r2SCAN run on orthorhombic Ag3 P1 Se4 (Pmn2₁, #31), Si_P center, site fraction 1/4 finished: ΔE_sub = -0.8 eV
r2SCAN+D3(BJ)-ATM run on triclinic Br2 Pd1 Se6 (P1̄, #2), Te_Br center, site fraction 1/6 (remark: doubtful: it includes the strain energy of another functional's geometry) finished: ΔE_sub = 1.2 eV
r2SCAN run on rhombohedral N4 Zr3 (R3̄m, #166), C_N center (3-fold site), site fraction 1/28 finished: ΔE_sub = 3.2 eV
HSE06 run on SiGe (Cmc21), As substituting for Ge (next to 3 Ge and 1 Si), 1 in 18 (remark: doubtful: it includes the strain energy of another functional's geometry) finished: ΔE_sub = 0.5 eV
LDA run on tolovkite (IrSbS), P_S center, site fraction 1/8 (remark: doubtful: it includes the strain energy of another functional's geometry) finished: ΔE_sub = 0.9 eV
PBEsol run on tetragonal Mg1 N8 Sc6 Sn1 (P4̄2m, #111), Si_N center (next to 1 Mg and 3 Sc), site fraction 1/16 finished: ΔE_sub = 5.5 eV
r2SCAN+SOC run on hexagonal Ga4 Zr5 (P6₃/mcm, #193), Ta_Zr center (14-fold site), site fraction 1/20 finished: ΔE_sub = 0.5 eV
PET-OMat-S (machine-learned potential) run on Pb3CdTe4 (Cmmm), Li substituting for Pb (site 2 of 2), 1 in 12 finished: ΔE_sub = -0.5 eV
PBEsol run on rhombohedral La3 O1 Sc1 (R3̄m, #166), S_O center, site fraction 1/7 finished: ΔE_sub = 2.7 eV
PET-OMat-S (machine-learned potential) run on cubic B1 Co6 Zr2 (Fm3̄m, #225), Fe_Co center, site fraction 1/24 finished: ΔE_sub = 0.4 eV
optB88-vdW run on triclinic P4 Ru1 Si4 (P1, #1), As_P center (site 4 of 4), site fraction 1/24 (remark: doubtful: it includes the strain energy of another functional's geometry) finished: ΔE_sub = 0.6 eV
BEEF-vdW run on LiNbO3-type MgTiO3 (R3c), Fe substituting for Mg, 1 in 8 finished: ΔE_sub = 4.0 eV
HSE06 run on Mo3Ir (Pm-3n), Au substituting for Mo, 1 in 24 (remark: doubtful: it includes the strain energy of another functional's geometry) finished: ΔE_sub = 0.5 eV
HSE06 run on monoclinic C1 Cl8 Sc5 (C2/m, #12), S_Cl center (site 2 of 4), site fraction 1/16 finished: ΔE_sub = 0.2 eV
vdW-DF2 run on Mg4Pd5Cu (P4/mmm), Au substituting for Pd (next to 4 Cu, 4 Mg and 6 Pd), 1 in 20 finished: ΔE_sub = 0.3 eV
SevenNet-l3i5 (machine-learned potential) run on orthorhombic Hf1 Si1 W1 (Pnma, #62), Ga_W center, site fraction 1/8 finished: ΔE_sub = 0.4 eV
MACE-MPA-0 (machine-learned potential) run on monoclinic ordered Ta₀.₄Nb₀.₆Ru (P2/m, #10), Hf_Ta center, site fraction 1/6 finished: ΔE_sub = -0.6 eV
PBEsol run on hexagonal Ag1 Ge1 Sc1 (P6̄m2, #187), Ga_Ge center, site fraction 1/12 finished: ΔE_sub = 0.0 eV
PET-OMat-S (machine-learned potential) run on tetragonal Ti1 W7 (P4/mmm, #123), Hf_Ti center, site fraction 1/4 finished: ΔE_sub = 0.6 eV
SevenNet-0+D3(BJ) (machine-learned potential) run on gamma-TeO2 (P212121), P substituting for O (next to 1 Te), 1 in 16 (remark: doubtful: it relaxed to a cell whose proportions differ from the given one's by over 8%) finished: ΔE_sub = 3.6 eV
r2SCAN run on BaSi4O9 (P-6c2), Ni substituting for Si (6-fold site), 1 in 8 finished: ΔE_sub = 7.0 eV
MACE-MPA-0 (machine-learned potential) run on IrN2 (P21/c), C substituting for N (site 2 of 2), 1 in 24 (remark: doubtful) finished: ΔE_sub = 0.4 eV
PBEsol run on Y6SbP2Se3 (P-1), C substituting for P, 1 in 6 finished: ΔE_sub = 2.7 eV
vdW-DF3-opt1 run on Bi1 Cu1, In_Bi center (11-fold site) in a sheet, site fraction 1/16 (remark: doubtful: it includes the strain energy of another functional's geometry) finished: ΔE_sub = 0.1 eV